First-principles data

r²SCAN+rVV10 predicts that At6GdSb (C2) has an average Bader volume of Gd of 19.1 Å3, an average Bader volume of Sb of 24.9 Å3 and an average Bader volume of At of 52.7 Å3.